DFT results

InGaZnO<sub>4</sub> (amorphous, low density, 5.53 g/cm³), O atom (neighbours Ga at 1.90 Å (which has 4 O), Ga at 1.94 Å (5 O), Zn at 2.12 Å (5 O), In at 2.17 Å (6 O)), defect-free, quenched sample 5 by r2SCAN ΔSCF (remark: not checked against measurements; a learned potential made the glass) => ΔBE(O 1s) relative to the O mean in the defect-free film 0.09 eV
bare NiSi(010), in the setting Pnma, whose b is the shortest axis, Cl atom (bonded to Si of the surface) of reacted SiMe2Cl2 (split into C2H6ClSi (on Ni and Si) and Cl (on Si)), coverage 0.89 per nm² by PBEsol ΔSCF on r2SCAN+rVV10 geometries (remark: not checked against measurements; the thin slab distorts; the surface is metastable, as it has a lower form; other products may be lower) => core-level Cl 2p3/2 binding-energy shift (relative to Cl bonded to Si in gaseous SiMe2Cl2, after adding the adsorbate-free surface's work function) -2.28 eV
elementary step HCHO* + * → CH<sub>2</sub>* + O* on Co(0001) by rev-vdW-DF2 (remark: this method missed its lab check) => E<sub>a</sub> from the adsorbed reactant 0.66 eV, TS energy vs. gas-phase reactant -0.45 eV
quartz-type germania, F interstitial migration, path: the lowest for long-range travel along one line, charge -1 by r2SCAN (remark: a rival form or path lies close; not checked against measurements) => ΔV<sub>m</sub> (> 0 if the migration barrier rises under compression) -10.5 Å³, strain derivative of the migration barrier for biaxial strain in the (001) plane (tensile positive) 55 meV/%, lower limit over orientations of the slope of hopping barrier versus tensile strain, uniaxial loading along [100] 13 meV/%, largest (most positive) strain coefficient of the migration energy among orientations, under uniaxial tension along [100] 29 meV/%
polar Pca2₁ HfO<sub>2</sub> containing Nd on 6.25% of cation sites together with compensating O-site vacancies on 1.56% of O sites, (111) film at 0% biaxial strain, one quasi-random Hf30Nd2O63 cell by r2SCAN+rVV10 (remark: not checked against measurements) => a-axis length 5.254 Å, b 5.043 Å, c-axis length 5.088 Å
single Al adatom at a square-microfacet (A-type) step on the Cu(111) surface by transition-state theory on PBEsol with r2SCAN+rVV10's prefactor (remark: the same calculation in r2SCAN+rVV10 missed its lab check on barriers; the prefactor is assumed, and may be tenfold off) => step-down rate per path via exchange with a step-edge atom at 25 °C 6.1e+09 s⁻¹, step-down rate per path via exchange with a step-edge atom at 100 °C 2.1e+10 s⁻¹, step-down rate per path via exchange with a step-edge atom at 250 °C 8.4e+10 s⁻¹
In-Ga-Zn oxide (amorphous, 1:1:4 metal atomic ratio), O atom (bonded to 4 Zn at 1.95 to 2.02 Å), defect-free, quenched sample 3 by HSE06 on r2SCAN geometries (remark: such values missed their lab check; a learned potential made the glass) => ¹⁷O NMR quadrupolar coupling parameter C_Q 1.43 MHz
otherwise bare GaN(10-10), reaction H* + H* → H2(g) (recombinative desorption) at two bonded surface atoms (Al-H and N-H), 1.32 nm² cell by rev-vdW-DF2//r2SCAN+rVV10 (remark: r2SCAN+rVV10 missed its lab check on barriers) => forward reaction barrier, E<sub>a</sub>,fwd 1.86 eV, energy barrier of the reverse surface reaction, from adsorbed products 0.48 eV
gas-phase reaction Pt(MeCp)Me3 + H2 → PtHMe3 + MeCpH by ωB97M-V//PBE0-D3(BJ) (remark: not checked against measurements; a species has a lower, rearranged form) => heat of reaction at 298 K (ΔH, negative if exothermic) 169.9 kJ mol⁻¹, Gibbs free energy of reaction at 298 K and 1 bar 147 kJ mol⁻¹, Gibbs free energy of reaction at 500 K and 1 bar 132 kJ mol⁻¹, Gibbs free energy of reaction at 700 K and 1 bar 118 kJ mol⁻¹
pair of neutral Ga and Lu atoms in vacuum, lowest electronic state found, head-on collision, by centre-of-mass energy by scalar-relativistic ωB97M-V (remark: not checked against measurements) => distance of closest approach r<sub>0</sub> at E = 1000 eV 0.655 Å, distance of closest approach r<sub>0</sub> at E = 3000 eV 0.479 Å
fluorite-type PtAl2 (Fm-3m), averaged over orientations, single crystal with fully diffuse surfaces by r2SCAN + a Boltzmann size-effect model (remark: not checked against measurements; its bulk resistivity comes from a calculation that missed its lab check) => resistivity at 295 K for a film thickness of 5 nm 14.5 uOhm cm, resistivity at 295 K for a film thickness of 10 nm 10.8 uOhm cm, resistivity at 295 K for a film thickness of 20 nm 8.72 uOhm cm, resistivity at 295 K for a film thickness of 50 nm 7.48 uOhm cm
Pb<sub>2</sub>Pd<sub>3</sub>As (Cmc2<sub>1</sub>), r2SCAN structure, axes c < b < a by PBEsol + Boltzmann transport with a constant relaxation time (remark: the same calculation in r2SCAN missed its lab check on Hall coefficients for a constant mean free path) => ordinary R<sub>H</sub> at 295 K (H ∥ a, low-field limit, negative if electron-like) -3.71 ×10⁻¹⁰ m³/C, ordinary Hall coefficient for B ∥ b and ω<sub>cτ</sub> ≪ 1 at 295 K (R<sub>H</sub> < 0 for electrons) -1.38 ×10⁻¹⁰ m³/C, initial slope dρ_H/dB of the ordinary Hall resistivity at 295 K for B ∥ c (negative if electron-like) -4.55 ×10⁻¹⁰ m³/C, orientation-averaged normal Hall coefficient at 295 K (low field, negative for n-type conduction) -3.21 ×10⁻¹⁰ m³/C
OH-terminated amorphous SiO<sub>2</sub> (4.1 OH nm⁻²), O atom (in a molecule with no bond to the surface; bonded to C; accepting 2 H bonds from O) of intact adsorbed butanal, coverage 0.69 per nm² by HSE06 ΔSCF on r2SCAN+rVV10 geometries (remark: not checked against measurements; one small patch, and a learned potential made the glass; the surface is metastable, as it has a lower form; at best metastable, as a reacted form is lower) => core-level O 1s binding-energy shift (relative to O bonded to C in gaseous butanal) 0.44 eV
polar orthorhombic (Pca21) Hf0.5Zr0.5O2 with Ga on 18.8% of the cation sites and compensating vacancies on 4.69% of the O sites, stress-free, one quasi-random Hf13Zr13Ga6O61 cell, lowest unconstrained path found for polarization reversal in 32 formula units by r2SCAN+rVV10 => V<sub>TS</sub> per cation 32.71 Å³, theoretical band gap (at the transition state) 3.81 eV
pristine W(110), reaction MoCl5 → MoCl4* + Cl* at a full inhibitor layer of tris(dimethylamino)(methyl)silane (bound by SiMe(NMe2)3 → SiC5H15N2* + C2H6N*; 1.3 per nm²), less one molecule per cell,, 1.48 nm² cell by optB88-vdW//r2SCAN+rVV10 (remark: not checked against measurements; other bonds change too) => reaction energy to the adsorbed products, relative to the separated reactants -6.42 eV
pair of neutral Li and Ag atoms in vacuum, lowest electronic state found, relative to the separate atoms by scalar-relativistic MP2 (remark: not checked against measurements) => two-body interaction energy at 0.8 Å separation 68.77 eV, two-body interaction energy at 0.9 Å separation 42.95 eV, two-body interaction energy at 1 Å separation 26.82 eV, two-body interaction energy at 1.1 Å separation 16.76 eV, two-body interaction energy at 1.2 Å separation 10.46 eV, two-body interaction energy at 1.3 Å separation 6.421 eV
amorphous HfO<sub>2</sub> surface with an OH density of 6.7 nm⁻², reaction O-H* + Hf(NEtMe)4 → O-Hf(NEtMe)3* + HNEtMe (Hf(NEtMe)4 = tetrakis(ethylmethylamido)hafnium) at a full inhibitor layer of (dimethylamino)trimethylsilane (bound by SiMe3(NMe2) + H* → SiC3H9* + C2H7N; 2.5 per nm²), less one molecule per cell,, 1.19 nm² cell, gas at 10 Pa by transition-state theory on optB88-vdW//r2SCAN+rVV10 (remark: not checked against measurements; one patch of a glass that a learned potential made; the top may be a constrained point on the way into the layer; with estimated vibrations) => log k<sub>b</sub> (base 10, backward reaction, s⁻¹) at 250 °C 3.4, log10 of the reactive sticking probability at 250 °C -5.8
ruthenium aluminide (Pm-3m), freestanding 1.9 nm thick membrane with (110) surface orientation, made, 9 atomic layers, 300 K, current along [1-10] by PBEsol on rescaled r2SCAN geometries (remark: not checked against measurements; functionals differ widely on its moments) => G<sub>ball</sub>/W (ΔE<sub>F</sub> = -0.2 eV) 24.8 G₀/nm, G<sub>ball</sub>/W (ΔE<sub>F</sub> = -0.1 eV) 23.8 G₀/nm, G<sub>ball</sub>/W (ΔE<sub>F</sub> = +0.1 eV) 20.6 G₀/nm, G<sub>ball</sub>/W (ΔE<sub>F</sub> = +0.2 eV) 17.4 G₀/nm
one Nb atom on unsupported monolayer h-BN with a hole formed by removing one N and its three neighbours, its 6 rim atoms replaced with O by RPBE on r2SCAN+rVV10 geometries (remark: the same calculation in r2SCAN+rVV10 missed its lab check) => binding strength at the deepest site, measured from the isolated atom (positive if bound) 0.26 eV, relative energy of the deepest site (zero: adatom on pristine sheet) 0.20 eV
NiAs-type platinum monobismuthide by r2SCAN + spin-orbit coupling + Boltzmann transport (remark: the same calculation in r2SCAN missed its lab check) => ρ<sub>ph</sub> along the a axis at 673 K 32.3 uOhm cm, c-axis phonon-limited resistivity at 673 K 47.1 uOhm cm, direction-averaged phonon-limited resistivity at 673 K 36.0 uOhm cm
reaction Co(CH3CH(CH3)NC(CH2)NCH(CH3)CH3)(iPr-amd)* → Co(iPr-amd)* + CH3CH(CH3)NC(CH2)NCH(CH3)CH3* on Si-terminated CoSi2(111), iPr-amd: N,N'-diisopropylacetamidinate by harmonic transition-state theory on r2SCAN+rVV10//rev-vdW-DF2 (remark: the same calculation in rev-vdW-DF2 missed its lab check on barriers) => log10 of the forward rate coefficient in s⁻¹ at 200 °C 6.2, log10 of the forward rate coefficient in s⁻¹ at 300 °C 7.4, log10 of the forward rate coefficient in s⁻¹ at 400 °C 8.3, log₁₀(k_−1/s⁻¹), reverse step, per site with θ = 1 for each reacting adsorbate, T = 300 °C -3.9
single Zn atom on freestanding monolayer h-BN with one N vacancy by rev-vdW-DF2 on r2SCAN+rVV10 geometries (remark: the same calculation in r2SCAN+rVV10 missed its lab check) => binding strength at the deepest site, measured from the isolated atom (positive if bound) 0.31 eV, energy at the top of the pass-through barrier, relative to the atom far from the sheet 3.29 eV, relative energy of the deepest site (zero: adatom on pristine sheet) -0.19 eV, ΔE<sub>TS</sub> for passing through the sheet (ref. adatom on pristine sheet) 3.41 eV
BCl<sub>3</sub> adsorption complex on clean Pt(111), coverage 0.94 per nm², intact by r2SCAN+rVV10 => Q<sub>Bader</sub>(adsorbate), net -0.05 e, ΔΦ -0.05 eV
clean TiN(100), reaction [C2H3O2]* + Mo(NMe2)4 → NMe2* + [C2H3O2]Mo(NMe2)3* (Mo(NMe2)4 = tetrakis(dimethylamido)molybdenum) at a full inhibitor layer of acetic acid (bound by AcOH → C2H3O2* + ½ H2; 5.6 per nm²), 1.78 nm² cell, gas at 10 Pa by transition-state theory on rev-vdW-DF2//r2SCAN+rVV10 (remark: not checked against measurements; from a constrained structure, not a true saddle; its electronic state is in doubt; with estimated vibrations) => log10 of the rate constant from the adsorbed state in s⁻¹ at 250 °C -28.5
a Si dangling bond (backed by three O) near the interface of SiO2 on Si(110), 4.3 Å into the amorphous SiO2 from interface 2, total charge 0, reaction: Si• + H2 → Si-H + H by RPBE (remark: one path at one site in one model; the reactants have a lower arrangement; the same calculation in HSE06 missed its lab check) => energy of the initial state with respect to the neutral dangling bond plus free H<sub>2</sub> 0.65 eV
reaction Mo(EtCp)* + O* → Mo(cyclo[C(CHCH3)CHCHCHCH])* + OH* on Mo(110) by rev-vdW-DF2 (remark: this method puts whole depositions too far uphill) => reaction energy for separately adsorbed reactants and products 0.49 eV
substrate-free Hf<sub>0.5</sub>Zr<sub>0.5</sub>O<sub>2</sub> film with a thickness of 5 cation layers, cut parallel to the (011) plane of the polar Pca21 crystal, polar axis c, Hf and Zr in alternate planes, bare by r2SCAN on r2SCAN+rVV10 geometries (remark: not checked against measurements) => polymorph energy of the bulk from which the slab was cut, measured from the monoclinic (P21/c) bulk 54.6 meV per cation
H-covered Si<sub>0.5</sub>Ge<sub>0.5</sub>(100)-(2×1) in which both atoms of every dimer carry one H each, reaction Ge-H* + Si2H6 → Ge-SiH2(SiH3)* + H2, 1.22 nm² cell by ωB97M-V//r2SCAN+rVV10 (remark: not checked against measurements; one random arrangement of the alloy) => reaction energy to the adsorbed products, relative to the separated reactants -0.48 eV, reaction energy including product desorption, relative to the separated reactants -0.45 eV, energy of desorption of the volatile product 0.03 eV
Ru(DMPD)(EtCp)/CH<sub>3</sub>OH thermal ALD process for Ru on Ru(0001), doses: 10 Pa for 2 s then 100 Pa for 10 s, with 5 s purges, dmpd: 2,4-dimethylpentadienyl by a mean-field microkinetic model on optB88-vdW//rev-vdW-DF2 (worse than guessing on published processes) (remark: this model missed its lab check; the model has no sink for the precursor's carbon, so any that stays limits growth; no growth of Ru, with solid C favoured; that may be false, as this functional puts deposition too far uphill) => net Ru gain per ALD cycle at a substrate temperature of 100 °C 0.00 atoms/nm², net Ru gain per ALD cycle at a substrate temperature of 200 °C 0.00 atoms/nm², net Ru gain per ALD cycle at a substrate temperature of 300 °C 0.00 atoms/nm², net Ru gain per ALD cycle at a substrate temperature of 400 °C 0.00 atoms/nm²
dysprosia (Ia-3), Ca<sub>Dy</sub> center, on the 8a site with 6 O neighbours at a mean 2.28 Å, with the pure elements as reservoirs by rev-vdW-DF2 with HSE06 band edges (remark: the guest's 4f shell is frozen; not checked against measurements) => formation energy (E<sub>F</sub> = E<sub>g</sub>/2) 2.05 eV, stable charge state q at midgap E<sub>F</sub> -1 e
reaction Ir(CH2CHCHCH2)(Cp)* + O* → Ir(CH2CHCCH2)(Cp)* + OH* on Ir(211) by RPBE//rev-vdW-DF2 (remark: the barrier may be far too high, as the path may not begin at the reactant's lowest pose) => transition-state energy relative to the separately adsorbed reactants 1.93 eV
the aqueous cleavage of the Si-C bond of Si(OSiH3)(OH)2-CH3 (a cluster model of a low-k organosilicate) by acid hydrolysis with H3O⁺, 3 further explicit waters, etchant at 1 mol/L, dissociative path by DLPNO-CCSD(T)/CBS//B3LYP-D4 plus ωB97M-V/SMD solvation (remark: this method missed its lab check; no saddle was found, so a constrained structure stands in for it; in ωB97M-V/SMD it lies below a neighboring minimum, so is no barrier from that side; probably too high, as the hydronium must stay beside the bond) => Gibbs free energy ΔG at 25 °C of the second transition state, in which the Si–O bond forms and hydrogen is transferred, referenced to infinitely separated reactants 160.3 kJ mol⁻¹